Simulation summary

Q: What does r²SCAN+rVV10 give for CsCl-type NdCd (100) on tetragonal Ba₄As₂O (001)?
A: The d_min (film–substrate) is 2.60 angstrom and the interface dipole is 2.01 eV.